Computed values

Within ωB97M-V/SMD//B3LYP-D4, the Si–O bond-breaking reaction of water with SiF3-OSiH3 (a cluster mimicking SiO2) promoted by H2PO4⁻(aq) (associative pathway, 3 additional explicit waters, etchant concentration 1 mol/L) (remark: this method missed its lab check; in ωB97M-V/SMD it lies below a neighboring minimum, so is no barrier from that side) is found to have a Gibbs energy of the second transition state relative to the separated reactants (2 H transfers, 25 °C) of 1.5 kJ/mol and a Gibbs energy of the third transition state relative to the separated reactants (H transfer, 25 °C) of 10.5 kJ/mol.
Si–O bond cleavage by HF in the low-k organosilicate cluster model Si(CH3)2(OH)-OSiH3 in aqueous solution (associative pathway, 3 additional explicit waters, etchant concentration 1 mol/L) was studied in ωB97M-V/C-PCM//B3LYP-D4 (remark: this method missed its lab check; in ωB97M-V/SMD it lies below a neighboring minimum, so is no barrier from that side), where its Gibbs energy of the second transition state relative to the separated reactants (H transfer, 25 °C) equals 76.7 kJ/mol and its Gibbs energy of the third transition state relative to the separated reactants (Si-O breaks and H transfer, 25 °C) equals 77.5 kJ/mol.
Si-Si scission by HF2⁻(aq) (Si model cluster: Si(SiH3)2(OH)-SiH3) (associative pathway, 3 additional explicit waters, etchant concentration 1 mol/L) was studied in PBE0-D3(BJ)/SMD//B3LYP-D4 (remark: this method missed its lab check; no saddle was found, so a constrained structure stands in for it), where its Gibbs energy of the second transition state relative to the separated reactants (Si-Si breaks, 25 °C) equals 81.6 kJ/mol.
the aqueous cleavage of the Ti-N bond of Ti(NH2)3-NHTi(NH2)3 (a cluster model of a nitrogen-rich nitride of Ti) by H3PO4 (3 additional explicit H₂O, etchant at 1 mol L⁻¹, path starting with binding of the new group at the metal center) was studied in ωB97M-V/SMD//B3LYP-D4 (remark: this method missed its lab check; no saddle was found, so a constrained structure stands in for it; includes the metal's uptake of water; the metal may hold too few waters; forms with a further bridge, which can be much lower, were left out), where its Gibbs energy of the second transition state relative to the separated reactants (Ti-N breaks, 25 °C) equals -392.7 kJ/mol.
Si(CH3)(OH)2–OH + HF·H3O⁺ (aqueous Si–O cleavage, low-k OSG cluster model) (associative route in 1 M pre-associated etchant with 3 extra explicit solvent waters) was studied in r2SCAN-D4/SMD//B3LYP-D4 (remark: this method missed its lab check; in ωB97M-V/SMD it lies below a neighboring minimum, so is no barrier from that side), where its Gibbs energy of the second transition state relative to the separated reactants (Si-O breaks, 25 °C) equals 24.6 kJ/mol.
the aqueous cleavage of the Si-O bond of Si(OH)2-O in the ring Si(OH)2O(SiH2O)2 (a cluster model of strained SiO2) by water (model with 3 extra explicit waters, reacting associatively in pure water) was studied in LC-ωPBE-D3(BJ)/SMD//B3LYP-D4 (remark: this method missed its lab check; in ωB97M-V/SMD it lies below a neighboring minimum, so is no barrier from that side), where its Gibbs energy of the second transition state relative to the separated reactants (2 H transfers, 25 °C) equals 74.1 kJ/mol and its Gibbs energy of the third transition state relative to the separated reactants (Si-O breaks and H transfer, 25 °C) equals 79.1 kJ/mol.
Within ωB97M-V/SMD//B3LYP-D4, the aqueous cleavage of the Si-N bond of Si(NHSiH3)2F-NHSiH3 (a cluster model of silicon nitride) by water (helped by NH4⁺) (associative pathway, 3 additional explicit waters, etchant concentration 1 mol/L) (remark: this method missed its lab check; in ωB97M-V/SMD it lies below a neighboring minimum, so is no barrier from that side) is found to have a Gibbs energy of the second transition state relative to the separated reactants (H transfer, 25 °C) of 68.5 kJ/mol and a Gibbs energy of the third transition state relative to the separated reactants (2 H transfers, 25 °C) of 64.0 kJ/mol.
aqueous-phase HF2⁻-induced scission of the phosphorus–oxygen bond in PO(OH)2-OPO(OH)2 (a cluster representing phosphorus-doped silica glass) (associative pathway, 3 additional explicit waters, etchant concentration 1 mol/L) was studied in PBE0-D3(BJ)/SMD//B3LYP-D4 (remark: this method missed its lab check; in ωB97M-V/SMD it lies below a neighboring minimum, so is no barrier from that side), where its Gibbs energy of the second transition state relative to the separated reactants (H transfer, 25 °C) equals 2.6 kJ/mol.
Within PBE0-D3(BJ)/SMD//B3LYP-D4, the aqueous cleavage of the Si-O bond of Si(OH)2-O in the ring Si(OH)2O(Si(OH)2O) (a cluster model of strained SiO2) by HF with H3O⁺ (associative route in 1 M pre-associated etchant with 3 extra explicit solvent waters) (remark: this method missed its lab check; a structure keeps a stray imaginary mode) is found to have a Gibbs energy of the second transition state relative to the separated reactants (Si-O breaks and 3 H transfers, 25 °C) of 8.1 kJ/mol.
the aqueous cleavage of the Si-Cl bond of Si(OSiH3)3-Cl (a cluster model of SiO2 with leftover Cl) by water (helped by HF) (associative pathway, 3 additional explicit waters, etchant concentration 1 mol/L) was studied in ωB97M-V/SMD//B3LYP-D4 (remark: this method missed its lab check; in ωB97M-V/SMD it lies below a neighboring minimum, so is no barrier from that side), where its Gibbs energy of the second transition state relative to the separated reactants (Si-Cl breaks and H transfer, 25 °C) equals 48.6 kJ/mol.
Within LC-ωPBE-D3(BJ)/SMD//B3LYP-D4, the breaking of the Sc-O bond in a cluster model of Sc2O3, Sc(OH)F(H2O)-OSc(OH)2(H2O), on reaction with H3PO4 in the aqueous phase (3 additional explicit H₂O, etchant at 1 mol L⁻¹, path starting with binding of the new group at the metal center) (remark: this method missed its lab check; in ωB97M-V/SMD it lies below a neighboring minimum, so is no barrier from that side; includes the metal's uptake of water; the metal may hold too few waters; forms with a further bridge, which can be much lower, were left out) is found to have a Gibbs energy of the second transition state relative to the separated reactants (H transfer, 25 °C) of -109.0 kJ/mol and a Gibbs energy of the third transition state relative to the separated reactants (Sc-O breaks, 25 °C) of -103.7 kJ/mol.
Ge–H bond scission by OH⁻(aq) in the SiGe model cluster GeH(SiH3)(OH)–H (associative pathway, 3 additional explicit waters, etchant concentration 1 mol/L) was studied in PBE0-D3(BJ)/SMD//B3LYP-D4 (remark: this method missed its lab check; no saddle was found, so a constrained structure stands in for it), where its Gibbs energy of the second transition state relative to the separated reactants (Ge-H breaks, 25 °C) equals 100.9 kJ/mol.
Si-O cleavage by aqueous HF/HCl in a SiF3-OSiH3 cluster representing SiO2 (associative route in 1 M pre-associated etchant with 3 extra explicit solvent waters) was studied in ωB97M-V/C-PCM//B3LYP-D4 (remark: this method missed its lab check; in ωB97M-V/SMD it lies below a neighboring minimum, so is no barrier from that side), where its Gibbs energy of the second transition state relative to the separated reactants (H transfer, 25 °C) equals 40.7 kJ/mol and its Gibbs energy of the third transition state relative to the separated reactants (Si-O forms, 25 °C) equals 37.0 kJ/mol.
the aqueous cleavage of the Si-N bond of Si(NH2)2(OH)-NHSiH3 (a cluster model of silicon nitride) by HF with acetic acid (3 further explicit waters, etchant at 1 mol/L, its parts already together, associative path) was studied in ωB97M-V/C-PCM//B3LYP-D4 (remark: this method missed its lab check; in ωB97M-V/SMD it lies below a neighboring minimum, so is no barrier from that side), where its Gibbs energy of the second transition state relative to the separated reactants (H transfer, 25 °C) equals -37.2 kJ/mol.
Within r2SCAN-D4/SMD//B3LYP-D4, the aqueous reaction in which ethaneperoxoic acid oxidizes Si(OH)F2-H at its Si–H bond (multistep oxidation in 1 M etchant with 3 extra explicit solvent waters) (remark: this method missed its lab check; in ωB97M-V/SMD it lies below a neighboring minimum, so is no barrier from that side) is found to have a Gibbs energy of the second transition state relative to the separated reactants (H transfer, 25 °C) of 21.1 kJ/mol.
Si-O cleavage by aqueous HF/HCl in a Si(OSiH3)3-OH cluster representing SiO2 (associative route in 1 M pre-associated etchant with 3 extra explicit solvent waters) was studied in PBE0-D3(BJ)/SMD//B3LYP-D4 (remark: this method missed its lab check; in ωB97M-V/SMD it lies below a neighboring minimum, so is no barrier from that side), where its Gibbs energy of the second transition state relative to the separated reactants (H transfer, 25 °C) equals 48.1 kJ/mol, its Gibbs energy of the third transition state relative to the separated reactants (H transfer, 25 °C) equals 44.3 kJ/mol and its Gibbs energy of the fourth transition state relative to the separated reactants (H transfer, 25 °C) equals 45.1 kJ/mol.
Within PBE0-D3(BJ)/SMD//B3LYP-D4, the aqueous cleavage of the Sn-O bond of Sn(OH)3-OZn(OH)(H2O)2 (a cluster model of an oxide of In, Ga, Zn or Sn, such as IGZO or ITO) by HF2⁻ (3 additional explicit H₂O, etchant at 1 mol L⁻¹, path starting with binding of the new group at the metal center) (remark: this method missed its lab check; in ωB97M-V/SMD it lies below a neighboring minimum, so is no barrier from that side; includes the metal's uptake of water; the metal may hold too few waters; forms with a further bridge, which can be much lower, were left out) is found to have a Gibbs energy of the second transition state relative to the separated reactants (H transfer, 25 °C) of -76.4 kJ/mol.
Within PBE0-D3(BJ)/SMD//B3LYP-D4, Si-H cleavage by H2O(l) in SiF3-H (model with 3 extra explicit waters, reacting associatively in pure water) (remark: this method missed its lab check; in ωB97M-V/SMD it lies below a neighboring minimum, so is no barrier from that side) is found to have a Gibbs energy of the second transition state relative to the separated reactants (H transfer, 25 °C) of 1.4 kJ/mol.
Within ωB97M-V/C-PCM//B3LYP-D4, Si–O bond cleavage by H3PO4 in the low-k organosilicate cluster model Si(CH3)(OH)2-OH in aqueous solution (associative pathway, 3 additional explicit waters, etchant concentration 1 mol/L) (remark: this method missed its lab check; in ωB97M-V/SMD it lies below a neighboring minimum, so is no barrier from that side) is found to have a Gibbs energy of the second transition state relative to the separated reactants (Si-O breaks, 25 °C) of 54.0 kJ/mol.
the aqueous cleavage of the Si-C bond of Si(CH2SiH3)(OH)2-CH2SiH3 (a cluster model of SiC or SiCO) by water (helped by H2PO4⁻) (3 more waters included explicitly, 1 mol dm⁻³ etchant, proceeds dissociatively) was studied in ωB97M-V/C-PCM//B3LYP-D4 (remark: this method missed its lab check; no saddle was found, so a constrained structure stands in for it), where its Gibbs energy of the second transition state relative to the separated reactants (Si-O forms and 3 H transfers, 25 °C) equals 114.0 kJ/mol.
Within r2SCAN-D4/SMD//B3LYP-D4, the breaking of the Si-O bond in a cluster model of SiO2, Si(OSiH3)(OH)2-OSiH3, on reaction with HF in the aqueous phase (associative pathway, 2 additional explicit waters, etchant concentration 1 mol/L) (remark: this method missed its lab check; in ωB97M-V/SMD it lies below a neighboring minimum, so is no barrier from that side) is found to have a Gibbs energy of the second transition state relative to the separated reactants (H transfer, 25 °C) of 35.4 kJ/mol.
Within LC-ωPBE-D3(BJ)/SMD//B3LYP-D4, hydrolytic cleavage of the indium–phosphorus bond of the InP model compound In(OH)2(H2O)-PH2 by H2O in an aqueous medium (hydrolysis pathway, in pure water, 3 extra water molecules treated explicitly) (remark: this method missed its lab check; no saddle was found, so a constrained structure stands in for it; includes the metal's uptake of water; the metal may hold too few waters) is found to have a Gibbs energy of the second transition state relative to the separated reactants (In-P breaks, 25 °C) of 95.3 kJ/mol.
Within r2SCAN-D4/SMD//B3LYP-D4, the aqueous cleavage of the B-O bond of B(OH)2-OSi(OH)3 (a cluster model of borosilicate glass) by water (helped by acetic acid) (associative pathway, 3 additional explicit waters, etchant concentration 1 mol/L) (remark: this method missed its lab check; in ωB97M-V/SMD it lies below a neighboring minimum, so is no barrier from that side) is found to have a Gibbs energy of the second transition state relative to the separated reactants (2 H transfers, 25 °C) of 24.2 kJ/mol.
Within PBE0-D3(BJ)/SMD//B3LYP-D4, the aqueous cleavage of the Si-O bond of Si(CH3)(OH)2-OSi(OH)3 (a cluster model of a low-k organosilicate) by HF2⁻ (3 further explicit waters, etchant at 1 mol/L, associative path) (remark: this method missed its lab check; in ωB97M-V/SMD it lies below a neighboring minimum, so is no barrier from that side) is found to have a Gibbs energy of the second transition state relative to the separated reactants (H transfer, 25 °C) of 45.6 kJ/mol.
Within ωB97M-V/SMD//B3LYP-D4, the aqueous cleavage of the Si-C bond of Si(OH)3-CH2SiH3 (a cluster model of SiC or SiCO) by HF with H3O⁺ (3 further explicit waters, etchant at 1 mol/L, its parts already together, dissociative path) (remark: this method missed its lab check; no saddle was found, so a constrained structure stands in for it) is found to have a Gibbs energy of the second transition state relative to the separated reactants (Si-C breaks, 25 °C) of 140.4 kJ/mol.
the aqueous cleavage of the Si-Si bond of Si(OH)3-SiH3 (a cluster model of silicon) by OH⁻ (no further explicit waters, etchant at 1 mol/L, associative path) was studied in DLPNO-CCSD(T)/CBS//B3LYP-D4 plus ωB97M-V/SMD solvation (remark: this method missed its lab check; in ωB97M-V/SMD it lies below a neighboring minimum, so is no barrier from that side; with so few waters the separated reactants lie too high, so the etchant seems too reactive), where its Gibbs energy of the second transition state relative to the separated reactants (Si-Si breaks, 25 °C) equals -35.2 kJ/mol.
the reaction in which H3PO4 cleaves the B–O bond of the borosilicate glass model fragment BF2-OSi(OH)3 in an aqueous medium (associative pathway, 3 additional explicit waters, etchant concentration 1 mol/L) was studied in r2SCAN-D4/SMD//B3LYP-D4 (remark: this method missed its lab check; in ωB97M-V/SMD it lies below a neighboring minimum, so is no barrier from that side), where its Gibbs energy of the second transition state relative to the separated reactants (2 H transfers, 25 °C) equals -26.3 kJ/mol.
Within LC-ωPBE-D3(BJ)/SMD//B3LYP-D4, the reaction in water of the H2F3⁻ anion with the silicon nitride model compound Si(NH2)3-N(SiH3)2 to break the Si–N bond (associative pathway, 3 additional explicit waters, etchant concentration 1 mol/L) (remark: this method missed its lab check; in ωB97M-V/SMD it lies below a neighboring minimum, so is no barrier from that side) is found to have a Gibbs energy of the second transition state relative to the separated reactants (H transfer, 25 °C) of 0.4 kJ/mol.
Si–O scission in Si(OH)F2-OH by H3PO4(aq) (associative pathway, 3 additional explicit waters, etchant concentration 1 mol/L) was studied in ωB97M-V/C-PCM//B3LYP-D4 (remark: this method missed its lab check; in ωB97M-V/SMD it lies below a neighboring minimum, so is no barrier from that side), where its Gibbs energy of the second transition state relative to the separated reactants (H transfer, 25 °C) equals 20.6 kJ/mol.
the aqueous cleavage of the Si-O bond of Si(OSiH3)2(OH)-OSiH3 (a cluster model of SiO2) by HF with HCl (3 further explicit waters, etchant at 1 mol/L, its parts already together, associative path) was studied in r2SCAN-D4/SMD//B3LYP-D4 (remark: this method missed its lab check; in ωB97M-V/SMD it lies below a neighboring minimum, so is no barrier from that side), where its Gibbs energy of the second transition state relative to the separated reactants (H transfer, 25 °C) equals 39.1 kJ/mol.
the aqueous cleavage of the Si-Si bond of SiH3-SiH3 (a cluster model of silicon) by F⁻ (3 further explicit waters, etchant at 1 mol/L, associative path) was studied in ωB97M-V/SMD//B3LYP-D4 (remark: this method missed its lab check; no saddle was found, so a constrained structure stands in for it; in ωB97M-V/SMD it lies below a neighboring minimum, so is no barrier from that side), where its Gibbs energy of the second transition state relative to the separated reactants (Si-Si breaks, 25 °C) equals 81.1 kJ/mol.
Within ωB97M-V/SMD//B3LYP-D4, the aqueous cleavage of the B-O bond of BF2-OSi(OH)3 (a cluster model of borosilicate glass) by acid hydrolysis with H3O⁺ (3 further explicit waters, etchant at 1 mol/L, associative path) (remark: this method missed its lab check; in ωB97M-V/SMD it lies below a neighboring minimum, so is no barrier from that side; probably too high, as the hydronium must stay beside the bond) is found to have a Gibbs energy of the second transition state relative to the separated reactants (H transfer, 25 °C) of 8.0 kJ/mol.